DFT results

reaction Ir(acac)(CO)2* + O* → Ir(CO)2* + CH3C(O)2CHC(CH3)O* on Ir(111) precovered with 5.0 O per nm², 1.61 nm² cell, acac: acetylacetonate
functional: r2SCAN+rVV10//rev-vdW-DF2
remark: the same calculation in rev-vdW-DF2 missed its lab check on clean surfaces' barriers; the barrier may be too high, as the path starts above the reactants' lowest state; the clean surface's value is doubtful; only an estimate, as no saddle converged; the clean surface's cell may differ in width; it binds differently on the clean surface
difference in gas-referenced transition-state energy between the covered and clean surfaces (covered − clean): 0.48 eV

the reaction MoOF4* → MoF4* + O* on Mo(110) precovered with 7.1 CH3 per nm², 1.12 nm² cell
functional: RPBE//rev-vdW-DF2
remark: the layer rearranges into a higher form than its reference, and a lower one may exist
difference in gas-referenced transition-state energy between the covered and clean surfaces (covered − clean): 2.88 eV

MoI4(ads) → MoI3(ads) + I(ads) on Mo3Si(110) (Si termination, Cl precoverage 7.4 nm⁻²), surface cell area 1.35 nm²
functional: RPBE//rev-vdW-DF2
remark: the layer rearranges into a higher form than its reference, and a lower one may exist; it binds differently on the clean surface
difference in gas-referenced transition-state energy between the covered and clean surfaces (covered − clean): 2.61 eV

reaction Si2H6* → 2 SiH3* on Co/Si-terminated CoSi(100) precovered with 3.2 Me-amd per nm², 1.56 nm² cell, Me-amd: N,N'-dimethylacetamidinate
functional: optB88-vdW//rev-vdW-DF2
remark: the same calculation in rev-vdW-DF2 missed its lab check on clean surfaces' barriers; the layer has a lower arrangement that the search missed; the saddle has no imaginary mode on a rigid slab; the clean surface's cell may differ in width
difference in gas-referenced transition-state energy between the covered and clean surfaces (covered − clean): 1.05 eV

Ru(tmm)(CO)3* -> Ru(CO)3* + tmm* on Ru(10-15) with 8.9 O/nm² precoverage, 1.69 nm² cell, tmm: trimethylenemethane
functional: r2SCAN+rVV10//rev-vdW-DF2
remark: the same calculation in rev-vdW-DF2 missed its lab check on clean surfaces' barriers; the layer has a lower arrangement that the search missed; the layer rearranges into a higher form than its reference, and a lower one may exist; the search may have missed a lower arrangement of the layer; the clean surface's value is doubtful
difference in gas-referenced transition-state energy between the covered and clean surfaces (covered − clean): 2.95 eV

Si3H8(ads) → SiH3SiH2(ads) + SiH3(ads) on Si-terminated MoSi2(112) (tetragonal phase) precovered with 2.4×10¹⁴ (CH3)3CN per cm², surface cell area 1.65 nm²
functional: rev-vdW-DF2
remark: this method missed its lab check on clean surfaces' barriers; the barrier may be too high, as the path starts above the reactants' lowest state; the layer rearranges into a higher form than its reference, and a lower one may exist; only an estimate, as no saddle converged; the clean surface's cell may differ in width
difference in gas-referenced transition-state energy between the covered and clean surfaces (covered − clean): 1.15 eV

dissociation of adsorbed Si2Cl6 into adsorbed SiCl2SiCl3 and Cl on the Si-terminated C54-TiSi2(111) surface precovered with 1.7 C6H6/nm², surface cell area 1.82 nm²
functional: optB88-vdW//rev-vdW-DF2
remark: the same calculation in rev-vdW-DF2 missed its lab check on clean surfaces' barriers; the clean surface's cell may differ in width; it binds differently on the clean surface
difference in gas-referenced transition-state energy between the covered and clean surfaces (covered − clean): -0.44 eV

reaction Co(EtCp)2* → Co(cyclo[C(CHCH3)CHCHCHCH])(EtCp)* + H* on Si-terminated CoSi2(111) precovered with 16.1 Si per nm², surface cell area 1.49 nm²
functional: RPBE//rev-vdW-DF2
remark: it binds differently on the clean surface
difference in gas-referenced transition-state energy between the covered and clean surfaces (covered − clean): -0.11 eV

the reaction AlH(CH3)2* → Al(CH3)2* + H* on Al-terminated γ-TiAl(110) precovered with 17.5 F per nm², 1.37 nm² cell
functional: RPBE//rev-vdW-DF2
remark: the layer has a lower arrangement that the search missed; the barrier may be too high, as the path starts above the reactants' lowest state; the surface itself rearranges; the layer rearranges into a higher form than its reference, and a lower one may exist; the search may have missed a lower arrangement of the layer; may include a further rebuilding of the surface; it binds differently on the clean surface
difference in gas-referenced transition-state energy between the covered and clean surfaces (covered − clean): 1.72 eV

Si3H8(ads) → SiH3SiHSiH3(ads) + H(ads) on Si-terminated TaSi2(10-12), CH3-precovered at 7.9 nm⁻², surface cell area 1.53 nm²
functional: rev-vdW-DF2
remark: this method missed its lab check on clean surfaces' barriers; the layer has a lower arrangement that the search missed; the saddle has no imaginary mode on a rigid slab; the surface itself rearranges; counts from the reactant's rearranged layer; the top may be too high, as its layer is in a higher form than the reactant's; the saddle is mainly another motion than the bond's breaking; it binds differently on the clean surface; further bonds break past the saddle
difference in gas-referenced transition-state energy between the covered and clean surfaces (covered − clean): 2.05 eV

reaction Sc(Me-amd)Cp2* + H* → ScCp2* + HMe-amd* on Al/Sc-terminated Al3Sc(111) precovered with 6.9 H per nm², 2.03 nm² cell, HMe-amd: N,N'-dimethylacetamidine, Me-amd: N,N'-dimethylacetamidinate
functional: optB88-vdW//rev-vdW-DF2
remark: the same calculation in rev-vdW-DF2 missed its lab check on clean surfaces' barriers; the layer rearranges into a higher form than its reference, and a lower one may exist; the search may have missed a lower arrangement of the layer; only an estimate, as no saddle converged; the clean surface's cell may differ in width; the clean surface's value is doubtful
difference in gas-referenced transition-state energy between the covered and clean surfaces (covered − clean): 0.26 eV

reaction AlI3* → AlI2* + I* on Al-terminated θ-CuAl2(001) precovered with 2.2 Me-amd per nm², 1.83 nm² cell, Me-amd: N,N'-dimethylacetamidinate
functional: optB88-vdW//rev-vdW-DF2
remark: the same calculation in rev-vdW-DF2 missed its lab check on clean surfaces' barriers; the layer has a lower arrangement that the search missed; the layer rearranges into a higher form than its reference, and a lower one may exist; the clean surface's value is doubtful; the clean surface's cell may differ in width
difference in gas-referenced transition-state energy between the covered and clean surfaces (covered − clean): -0.19 eV

the reaction Rh(hfac)(CO)2* + O* → Rh(CF3C(O)CC(CF3)O)(CO)2* + OH* on Rh(111) precovered with 7.6 O per nm², 1.57 nm² cell, hfac: hexafluoroacetylacetonate
functional: RPBE//rev-vdW-DF2
remark: the layer has a lower arrangement that the search missed; the barrier may be too high, as the path starts above the reactants' lowest state; the layer rearranges into a higher form than its reference, and a lower one may exist; the search may have missed a lower arrangement of the layer; the clean surface's cell may differ in width
difference in gas-referenced transition-state energy between the covered and clean surfaces (covered − clean): 3.54 eV

reaction Si2H6* + F* → SiH3SiH2* + HF* on Si-terminated IrSi(011) (axes b < a < c) precovered with 5.1 F per nm², surface cell area 1.57 nm²
functional: optB88-vdW//rev-vdW-DF2
remark: the same calculation in rev-vdW-DF2 missed its lab check on clean surfaces' barriers; the barrier may be too high, as the path starts above the reactants' lowest state; the saddle has no imaginary mode on a rigid slab; the clean surface's value is doubtful; DFT didn't follow the whole path
difference in gas-referenced transition-state energy between the covered and clean surfaces (covered − clean): 1.55 eV

reaction Ni(CH2CHCH2)(Cp)* → Ni(CH2CHCH2)* + (Cp)* on Ni/Si-terminated NiSi(111) precovered with 3.5 CH3 per nm², surface cell area 1.16 nm²
functional: optB88-vdW//rev-vdW-DF2
remark: the same calculation in rev-vdW-DF2 missed its lab check on clean surfaces' barriers; the barrier may be far too high, as the path may not begin at the reactant's lowest pose; the layer rearranges into a higher form than its reference, and a lower one may exist; the clean surface was searched harder than the layer; the clean surface's value is doubtful; it binds differently on the clean surface
difference in gas-referenced transition-state energy between the covered and clean surfaces (covered − clean): 1.04 eV

reaction Ru(acac)3* → Ru(CH3C(O)CC(CH3)O)(acac)2* + H* on Al-terminated RuAl(100) precovered with 11.2 H per nm², 1.61 nm² cell, acac: acetylacetonate
functional: rev-vdW-DF2
remark: this method missed its lab check on clean surfaces' barriers; the barrier may be far too high, as the path may not begin at the reactant's lowest pose; it binds differently on the clean surface
difference in gas-referenced transition-state energy between the covered and clean surfaces (covered − clean): -1.19 eV

decomposition of WOF4* to WOF3* + F* over silicon-terminated tetragonal WSi2(112) with preadsorbed tungsten (18.5 atoms/nm²), surface cell area 1.24 nm²
functional: r2SCAN+rVV10//rev-vdW-DF2
remark: the same calculation in rev-vdW-DF2 missed its lab check on clean surfaces' barriers; the layer is metastable; only an estimate, as no saddle converged; it binds differently on the clean surface; the clean surface's value is doubtful
difference in gas-referenced transition-state energy between the covered and clean surfaces (covered − clean): -5.50 eV

surface reaction AlH(CH3)2(ads) → Al(CH3)2(ads) + H(ads) on Al/Ir-terminated IrAl(110) initially covered with 7.8 Cl adatoms per nm², surface cell area 1.02 nm²
functional: optB88-vdW//rev-vdW-DF2
remark: the same calculation in rev-vdW-DF2 missed its lab check on clean surfaces' barriers; the saddle has no imaginary mode on a rigid slab; the layer rearranges into a higher form than its reference, and a lower one may exist; the clean surface was searched harder than the layer; the saddle is mainly another motion than the bond's breaking; it binds differently on the clean surface; the clean surface's value is doubtful
difference in gas-referenced transition-state energy between the covered and clean surfaces (covered − clean): 0.83 eV

reaction AlH3(N(CH3)3)* → AlH2(N(CH3)3)* + H* on Al/Ni-terminated NiAl(110) precovered with 3.0 (EtCp) per nm², surface cell area 1.64 nm²
functional: RPBE//rev-vdW-DF2
remark: the clean surface's cell may differ in width
difference in gas-referenced transition-state energy between the covered and clean surfaces (covered − clean): 0.92 eV

step AlI* → Al* + I* on the Al/Co-terminated CoAl(110) surface with an O precoverage of 6.6 nm⁻², surface cell area 0.91 nm²
functional: RPBE//rev-vdW-DF2
remark: the clean surface's value is doubtful
difference in gas-referenced transition-state energy between the covered and clean surfaces (covered − clean): -0.36 eV

HI* decomposition into H* and I* on the Si-terminated (10-12) surface of NbSi2 precovered with 7.8 F atoms per nm², surface cell area 1.53 nm²
functional: optB88-vdW//rev-vdW-DF2
remark: the same calculation in rev-vdW-DF2 missed its lab check on clean surfaces' barriers; the layer has a lower arrangement that the search missed; the barrier may be too high, as the path starts above the reactants' lowest state; the surface itself rearranges; counts from the reactant's rearranged layer; the top may be too high, as its layer is in a higher form than the reactant's
difference in gas-referenced transition-state energy between the covered and clean surfaces (covered − clean): 0.54 eV

the reaction Al(CH3)3* → Al(CH3)2* + CH3* on Al-terminated Al3Ta(110) precovered with 8.6 CH3O per nm², 1.4 nm² cell
functional: RPBE//rev-vdW-DF2
remark: the layer has a lower arrangement that the search missed; the saddle has no imaginary mode on a rigid slab; the surface itself rearranges; the layer rearranges into a higher form than its reference, and a lower one may exist; the clean surface was searched harder than the layer; getting through the layer probably has a higher barrier; it binds differently on the clean surface; the clean surface's value is doubtful
difference in gas-referenced transition-state energy between the covered and clean surfaces (covered − clean): 3.89 eV